Simulation summary

| compound | symmetry | method | result |
|---|---|---|---|
| Li4ZnIrO6 | C2 | DFT (r2SCAN) | maximum local moment m_max 1.13 μ_B; μ_0M_s 0.00 T; lowest energy among non-FM spin configurations, referenced to FM -50 meV per magnetic atom |
| BeMg3S4 | P-43m, No. 215 | hybrid DFT (HSE06) | heat of formation -1.42 eV per atom |
| ZnPt2Ta | P4/mmm, No. 123 | DFT (r2SCAN) | V/N 15.2 Å3/atom |
| K2AgP | Cmcm | r2SCAN+rVV10 | heat of formation -0.44 eV per atom |